Calculated properties

K3BiP2S8 in P212121
functional: DFT-HSE06
computed minimum direct band gap: 2.85 eV
bandgap calculated with spin–orbit coupling (SOC): 2.38 eV
computed spin-orbit-corrected direct band-gap energy: 2.38 eV

Y2Ru2Si2C in C2/m
functional: DFT-r2SCAN
principal EFG component V_zz at the Si site: 3.54 ×10²¹ V/m²
electric field gradient asymmetry η at the silicon nucleus: 0.73
principal EFG component V_zz at the C site: -3.25 ×10²¹ V/m²
electric field gradient asymmetry η at the carbon nucleus: 0.41

Ni4Ge3As9 in Cm
functional: DFT-r2SCAN
Ni-3d N(E_F) per eV per Ni atom: 0.37
Ge-4s N(E_F) per eV per Ge atom: 0.019
Ge-4p N(E_F) per eV per Ge atom: 0.15
As-4s N(E_F) per eV per As atom: 0.053
As-4p N(E_F) per eV per As atom: 0.17

CoFe2F8 in I-42m
functional: r2SCAN+U
Co 3d electron count per atom (filled states): 7.1
normalized first moment of the occupied Co 3d projected density of states about the VBM: -2.14 eV
Fe 3d electron count per atom (filled states): 5.5
normalized first moment of the occupied Fe 3d projected density of states about the VBM: -6.39 eV
F 2p electron count per atom (filled states): 5.7
normalized first moment of the occupied F 2p projected density of states about the VBM: -3.59 eV